Simulation summary

1. low-density a-InGaZnO4 (ρ = 5.24 g/cm³), In atom (bonded to 5 O; to 6 O without the defect; 3.16 Å from the defect) at interstitial H (charge +1; as a hydroxyl; nearest metals Ga at 2.4 Å, Zn at 2.5 Å, In at 2.9 Å, Zn at 2.9 Å and Zn at 3.0 Å): HSE06 on r2SCAN geometries (remark: such values missed their lab check, which had only other elements; a learned potential made the glass; includes a lasting rearrangement of the glass) quadrupole coupling C_Q of ¹¹⁵In 158 MHz